Simulation summary

Crystal & Symmetry & Theory & Atomic volume [A^3/atom] \\
\hline
RuNi3Si8 & Cmmm & r²SCAN & 13.4 \\